Calculated properties

bare Co(0001), surface Co atom (bonded to 9 Co, and to Br of the adsorbate; level with the adsorbate-free surface's top heavy atom; one of 6 alike) beside intact adsorbed HfBr4, coverage 1.19 per nm² / RPBE ΔSCF on r2SCAN+rVV10 geometries (remark: its lab check passed, but had no case like this; its calibration, in a metal, may not carry over; about the mean of a spin-split line) / core-level Co 2p3/2 binding energy (from the Fermi level, calibrated to one measured line) 778.09 eV